Simulation summary

Q: What does r²SCAN+SOC give for triclinic C$_{20}$H$_{12}$ClFO$_{2}$S [No. 2]?
A: The r2SCAN gap with the coupling is 2.57 eV.

Q: What does r²SCAN+SOC give for monoclinic BaCd$_{2}$Rb$_{2}$Se$_{4}$ [No. 12]?
A: The r2SCAN gap with the coupling is 1.65 eV.